Computed values

HSE06 on r2SCAN geometries run on amorphous InGaZnO4 of low density (4.75 g/cm³), O atom (neighbours Zn at 1.80 Å (which has 3 O), Zn at 1.84 Å (3 O), In at 2.13 Å (6 O); 3.55 Å from the defect) at an O vacancy holding one H (charge +1; as H on metal; the missing O was bonded to 2 In and 1 Zn; nearest metals In at 1.7 Å, In at 2.4 Å, Ga at 3.1 Å, Zn at 3.3 Å and In at 3.6 Å) (remark: such values missed their lab check; a learned potential made the glass) finished: electric quadrupole coupling constant C_Q of the O-17 nucleus = 4.16 MHz, asymmetry parameter η of the electric field gradient tensor = 0.49